Q: What does PET-OMat-S (machine-learned potential) give for Ga2Ir2Gd (space group I4/mmm)?
A: The cell volume per atom is 18.3 Å3/atom.

Q: What does r²SCAN give for MoW5Si2 (space group P-4m2) (at the lattice parameters of V5MoSi2)?
A: The ab-plane electron-phonon resistivity at 300 K is 8.221 μΩ-cm, the phonon-limited electrical resistivity ρc at 300 K is 8.862 μΩ-cm, the dimensionless electron–phonon coupling λel-ph is 0.353 and the conduction-electron mean free path at 300 K is 11.24 nm.

Task: estimate the r²SCAN+rVV10 result for Zr2TeSe6 (space group C2/m) (remark: without LO-TO splitting).
Answer: highest Γ-point phonon frequency 246 cm^-1

Q: What does PBEsol give for Au3Cu (space group P4/mmm)?
A: The ab-plane electron-phonon resistivity at 300 K is 2.841 μΩ-cm, the phonon-limited electrical resistivity ρc at 300 K is 3.118 μΩ-cm, the dimensionless electron–phonon coupling λel-ph is 0.186 and the conduction-electron mean free path at 300 K is 30.51 nm.
Measurements on Au3Cu (disordered fcc (A1), Fm-3m) find a resistivity of 2.3 μΩ cm (298 K, phonon part only, residual resistivity subtracted).

Task: estimate the PBEsol result for PdWNbZr (space group Immm) (-1% uniaxial strain parallel to [010]).
Answer: lowest optical-branch frequency at the BZ center (negative for an imaginary mode) 57.86 cm^-1

Q: What does PBEsol+D3(BJ)+SOC give for CuAg3Br4 (space group P-43m)?
A: The theoretical energy band gap is 0.40 eV.

Task: estimate the r²SCAN result for Mg2Sr4SbAs3 (space group Cm).
Answer: cell volume per atom 30.3 Å3/atom

Q: What does PET-OMat-S (machine-learned potential) give for Mg5Pt3 (space group Cmmm)?
A: The ΔEf is -0.68 eV per atom.

Task: estimate the r²SCAN result for HfRu2In (space group P4/mmm).
Answer: cell volume per atom 16.5 Å3/atom

Q: What does HSE06 give for Na2RbP (space group R-3m)?
A: The density is 2.271 g/cm3, the average nearest-neighbor distance ⟨dNN⟩ is 3.034 angstrom, the unit cell dimension a is 4.905 angstrom and the avg. NN distance at the P site (6 neighbors) is 2.895 angstrom.

Q: What does PBEsol+DMFT give for Cr3Ge (space group Pm-3n) (under biaxial strain of -4.5% in the (111) plane)?
A: The max. long-lived d moment (PM state) is 0.168 μ_B, the maximum instantaneous local moment of a d shell is 1.919 μ_B and the quasiparticle mass enhancement is 1.254.

Task: estimate the MACE-MPA-0 (machine-learned potential) result for Rb2K2SeTe (space group R3m).
Answer: isotropic aggregate VS 1.567 km/s and θD from the mean sound velocity 145.0 K

Task: estimate the HSE06+BSE result for cubic CaSiO3 perovskite (space group Pm-3m) (+1.5% biaxial strain in the (110) plane).
Answer: n(589 nm) with excitonic effects 1.947
In experiments on unstrained CaSiO3 (wollastonite, triclinic, P-1), the refractive index is 1.63 (at 589 nm, mean index).

Task: estimate the PET-MAD-S 1.6 (machine-learned potential) result for Rb2CdZnF6 (space group Fm-3m) (remark: without LO-TO splitting).
Answer: highest Γ-point phonon frequency 507 cm^-1

Q: What does HSE06 give for Al4NP2Sb (space group P-4m2)?
A: The theoretical lowest direct band-gap energy E_dir is 0.797 eV.

Q: What does PET-MAD-S 1.6 (machine-learned potential) give for ZrCdAg2S4 (space group I-42m) (under biaxial strain of -0.5% in the (100) plane)?
A: The lowest optical-branch frequency at the BZ center (negative for an imaginary mode) is 37.57 cm^-1.

Task: estimate the PBEsol result for AgCo2Zr2 (space group Immm) (under biaxial strain of +0.75% in the (001) plane).
Answer: lowest optical-branch frequency at the BZ center (negative for an imaginary mode) 110.6 cm^-1

Q: What does r²SCAN give for WGaO4F (space group P4/nmm)?
A: The cell volume per atom is 13.1 Å3/atom.

Q: What does LDA give for AlBNAs (space group Pmm2) (at the lattice parameters of AlBNP)?
A: The density of states within about 0.2 eV of the Fermi energy is 0.167 states/eV per atom and the mean Fermi speed is 8.696 10⁵ m/s.

Q: What does PBEsol give for YHfGa6 (space group P4/mmm)?
A: The G_VRH is 41.27 GPa, the VRH-averaged elastic modulus E is 107.4 GPa, the elastic stiffness constant C11 is 152.6 GPa, the elastic stiffness constant C12 is 59.52 GPa, the elastic stiffness constant C13 is 61.47 GPa and the elastic stiffness constant C33 is 140.8 GPa.

Q: What does MACE-MPA-0 (machine-learned potential) give for PtLaGe2Si (space group I4mm)?
A: The elastic stiffness constant C44 is 53.26 GPa, the Poisson's ratio νH in the Hill approximation is 0.311, the polycrystalline longitudinal elastic wave velocity vl is 4.375 km/s, the isotropic aggregate VS is 2.293 km/s and the θD from the mean sound velocity is 281.9 K.

Task: estimate the vdW-DF-C09 result for Mg2SrH6 (space group P-31m).
Answer: conduction-band effective mass 0.44 m_e

Q: What does r²SCAN give for In3GaPSb3 (space group R3m) (at 1 GPa)?
A: The density of states within about 0.2 eV of the Fermi energy is 0.029 states/eV per atom.

Task: estimate the OFR2 result for Zr2NbC2N (space group P-3m1).
Answer: theoretical energy band gap 0.00 eV